Simulation summary

B3LYP-D4/C-PCM run on fourth transition state in the aqueous cleavage of the Si-N bond of Si(NHSiH3)2F-NHSiH3 (a cluster model of silicon nitride) by water (helped by H2PO4⁻), 3 further explicit waters, etchant at 1 mol/L, associative path; at this point: Si-N breaks finished: Si-N distance (bond to the leaving group) = 2.646 Å, magnitude of the imaginary frequency = 80 cm-1